Calculated properties

HSE06 run on La2Zr2O5Te2 (space group I4/mmm), at 12 GPa finished: computed smallest direct gap = 1.280 eV
r2SCAN+SOC run on Hf4BN3 (space group Pm-3m) finished: volume = 12.1 Å³ per atom
DD-r2SCANH run on LaAlSb2S6 (space group R3m) finished: computed band gap = 1.60 eV
r2SCAN run on Hf3TaN4 (space group P-6m2) finished: resistivity from phonons at 300 K (in the basal plane) = 103.7 μΩ cm, resistivity from phonons at 300 K (along c) = 17.12 μΩ cm, electron-phonon coupling constant λ = 0.619, electrons' mean free path at 300 K = 4.468 nm
PBEsol run on Ir7Rh2 (space group P-31m) finished: resistivity at 300 K = 6.4 μΩ cm
r2SCAN run on BeZn3SeTeS2 (space group Pmm2) finished: static permittivity = 9.4
r2SCAN run on SrBrCl (space group P4/nmm), 1 + 1 superlattice finished: mean lattice thermal conductivity at 300 K = 1.541 W/(m K), lattice thermal conductivity across the c axis at 300 K = 1.615 W/(m K), lattice thermal conductivity along the c axis at 300 K = 1.395 W/(m K), mean lattice thermal conductivity at 300 K with a single isotope of each element = 1.545 W/(m K)
r2SCAN run on wurtzite magnesium telluride, +1.5% shear strain between [11-20] and [1-100] finished: lowest optical phonon at the zone centre (negative if imaginary) = 41.25 cm⁻¹, mean electronic relative permittivity = 4.951, long-wavelength refractive index (mean over directions) = 2.225
PBEsol run on AgPS (space group Pnma), +2.4% biaxial strain in the (001) plane, other dimensions held finished: density of states within about 0.4 eV of the Fermi level = 0.079 states/eV per atom, energy relative to the unstrained cell = 9.793 meV/atom, mean in-plane stress, positive in tension = 3.066 GPa
r2SCAN run on SnZr3CGe3 (space group P3m1) finished: energy of formation = 0.24 eV per atom
r2SCAN+D3(BJ) run on In3Bi3S2Se2Te5 (space group Cm) finished: density = 6.622 g/cm³, mean distance to the nearest neighbour = 2.789 Å, lattice constant a = 21.79 Å, lattice constant b = 4.176 Å, lattice constant c = 10.45 Å, β of the conventional cell = 105.0 °
r2SCAN run on NaGeAs (space group P6_3mc) finished: energy of formation = -0.36 eV per atom
PBEsol run on TiNiGa (space group I4mm) finished: lowest optical phonon at the zone centre (negative if imaginary) = 189.9 cm⁻¹, resistivity from phonons at 300 K (in the basal plane) = 55.66 μΩ cm, resistivity from phonons at 300 K (along c) = 39.87 μΩ cm, electron-phonon coupling constant λ = 0.693, electrons' mean free path at 300 K = 2.712 nm
AM05 run on ordered Ba0.5Sr0.5PbO3 (space group I-42m) (remark: doubtful: the gap is so narrow that the bands may be inverted) finished: mean electron mass = 0.22 electron masses
SevenNet-0 (machine-learned potential) run on Au2AgZn (space group C2/m) (remark: doubtful: it relaxed to a cell whose proportions differ from the given one's by over 8%) finished: lowest optical phonon at the zone centre (negative if imaginary) = 50.76 cm⁻¹
HSE06 run on In5Ga2P5As2 (space group R3m), -1.5% biaxial strain in the (0001) plane finished: strain normal to the (0001) plane = 0.814 %
LDA run on ScCoIr2B2 (space group Cccm), +2% biaxial strain in the (010) plane, other dimensions held finished: density of states within about 0.4 eV of the Fermi level = 0.506 states/eV per atom
PBEsol+D3(BJ) run on CsLaTe2 (space group R3m) finished: computed smallest direct gap = 1.978 eV
RPA@r2SCAN run on CVMo (space group P2/m) finished: energy of mixing from CV2 and CMo2 in the P-3m1 structure = -25.59 meV/atom
LDA run on ordered CaCuSb0.25As0.75 (space group I4mm) finished: volume = 19.0 Å³ per atom
HSE03 run on trigonal barium disilicide, at 1 GPa finished: density of states within about 0.2 eV of the Fermi level = 0.225 states/eV per atom, mean Fermi velocity = 6.193 10⁵ m/s
rVV10 run on Ag2TeI6 (space group R-3) (remark: without LO-TO splitting) finished: top optical phonon = 139 cm⁻¹
r2SCAN run on Zr2InZn (space group P4/mmm) finished: density of states within about 0.2 eV of the Fermi level = 0.862 states/eV per atom, mean Fermi velocity = 2.799 10⁵ m/s, Drude plasma energy (mean over directions) = 3.695 eV, Drude plasma energy (in the basal plane) = 4.149 eV, Drude plasma energy (along c) = 2.554 eV, resistivity times mean free path, ρλ (mean over directions) = 14.27 10⁻¹⁶ Ω m²
SOGGA run on ordered Cs0.5Rb0.5InO (space group Cm) (remark: doubtful: it includes the strain energy of another functional's geometry) finished: energy of formation = -1.06 eV per atom